Simulation summary

compound & space group & system & theory & remark & result \\
\hline
Ba2Mg3Si4 & P-1 & Zr substituting for Ba (14-fold site), 1 in 8 & r²SCAN & - & density of states N(E) averaged over approximately EF ± 0.4 eV 0.327 states/eV per atom \\
NiCuAl2 & Fm-3m & - & SOGGA & - & density of states N(E) averaged over approximately EF ± 0.4 eV 0.239 states/eV per atom \\
triclinic Ir2AlInO8 & P-1 & - & PBEsol & - & volume 11 Å³/atom \\
rhombohedral V3Cr2Al2 (10-11) & R-3m & 14.3-Å-thick slab & r²SCAN & doubtful & average nearest-neighbor distance 2.523 angstrom; slab thickness between the outermost nuclei 13.68 angstrom; separation of the closest pair of atoms 2.435 angstrom \\